Computed values

Formula  Symmetry  System  Method  Remark  Result
orthorhombic zirconia  Pca2₁  -  MS1  doubtful  conduction-band effective mass 2.02 mₑ
tetragonal Ca₂Li₂STeF₂  P4mm  -  HSE06  -  theoretical bandgap 2.70 eV
triclinic C₄H₅NO₄Se  P1̄  -  rVV10  -  E_f -0.33 eV per atom
MAX-phase niobium gallium carbide  -  -0.5% uniaxial strain parallel to [0001]  r²SCAN+SOC  -  N(E) within ~0.2 eV of EF 0.425 states/eV per atom; ΔE vs. the undeformed cell 0.240 meV per atom; uniaxial stress σ (positive in tension) -0.985 GPa